DFT results

Within revPBE, monoclinic In$_{2}$B$_{2}$N$_{2}$AsP (#6) (remark: doubtful: it includes the strain energy of another functional's geometry) is found to have an enthalpy of mixing ΔH$_{mix}$ from the P3m1 end members InBNP and InBNAs of 0.060 meV per atom.